Computed values

| crystal | symmetry | functional | result |
|---|---|---|---|
| Cr3NiB3 | Cmcm | r²SCAN | B–B nearest-neighbor distance 1.76 Å; shortest Ni–B bond length 2.00 Å; shortest Cr–B bond length 2.16 Å |
| ScMg3Cu8 | R3m | r²SCAN | average partial charge on scandium by Bader partitioning 1.52 e; average partial charge on magnesium by Bader partitioning 1.55 e; average partial charge on copper by Bader partitioning -0.77 e |
| orthorhombic NbPdPt2 | Pmmn | r²SCAN | N(EF) 0.45 per eV per atom |
| tetragonal Sc2Co | I4/mmm | r²SCAN | incompressibility 76 GPa |
| Rb2BaMo2O8 | R-3m | r²SCAN | basal-plane hole effective mass 5.0 m₀; mh* along c 37 m₀ |
| tetragonal Ba2Sr2In | I4/mmm | r²SCAN | G 8.1 GPa; elastic modulus (E) 20.3 GPa; lateral contraction ratio ν 0.25; theoretical density 3.59 g cm⁻³; hydrostatic bulk modulus 13.0 GPa; universal anisotropy factor AU 0.52 |
| CdInAlTeSe3 | P1 | HSE | calculated direct band gap 2.13 eV; calculated band gap with SOC 2.01 eV; calculated minimum direct band gap with spin-orbit coupling 2.01 eV |
| YbSc3(BO3)4 | P-1 | r²SCAN | volume 10 Å3/atom |
| monoclinic InGa3N4 | Cm | r²SCAN | ratio of bulk modulus to shear modulus 1.93; longitudinal wave velocity 6.86 km s⁻¹; transverse acoustic velocity 3.80 km s⁻¹; Debye-averaged speed of sound 4.23 km s⁻¹; θD 545 K; κL,min 1.5 W/m-K |
| rhombohedral Ba2CaPt7Al2 | R-3m | r²SCAN | magnitude of the Ca quadrupole coupling constant 2.06 MHz; position of the highest-frequency peak in the calcium NQR spectrum 0.441 MHz; EFG Vzz (Al) -2.93 ×10²¹ V/m²; asymmetry parameter η of the Al EFG tensor 0.00; magnitude of the Al quadrupole coupling constant 10.4 MHz; position of the highest-frequency peak in the aluminum NQR spectrum 3.12 MHz |
| C7H7Br | P21 | r²SCAN+rVV10 | hull distance 122 meV per atom; E_coh per atom 4.83 eV atom⁻¹; theoretical density 1.82 g cm⁻³ |
| monoclinic BaSmTcN4 | P2_1/m | r²SCAN | volume 18 Å3/atom |
| orthorhombic Pr3ReO7 | Cmcm | r²SCAN | EFG Vzz (Re) -15.9 ×10²¹ V/m²; asymmetry parameter η of the Re EFG tensor 0.19; magnitude of the Re quadrupole coupling constant 745 MHz; position of the highest-frequency peak in the rhenium NQR spectrum 222 MHz |
| monoclinic Pt3In2Ga2 | C2/m | r²SCAN | ρλ product along the least favorable axis 23.4 ×10⁻¹⁶ Ω m² |
| KAuSe | Cmcm | HSE | calculated direct band gap 3.08 eV; calculated band gap with SOC 2.62 eV; calculated minimum direct band gap with spin-orbit coupling 2.95 eV |
| CrPd4PtP | P4/mmm | r²SCAN | incompressibility 184 GPa |